WC predicts that BiSbSe3 in Pnma, #62 has a calculated VBM–CBM gap of 0.8 eV.